DFT results

## TiN(111) surface with 1 ML of F at the lattice positions of the next N layer, MoOCl4 adsorbed, supercell area of 0.93 nm²
r2SCAN+rVV10 results
remark: includes a rearrangement of the surface
shortest distance from the molecule's O to the surface's Ti: 1.86 Å
shortest distance from the molecule's Cl to the surface's Ti: 2.25 Å
elongation of the molecule's most stretched Mo-O bond on adsorption: 18 %
net Bader charge of the adsorbed molecule: -1.40 e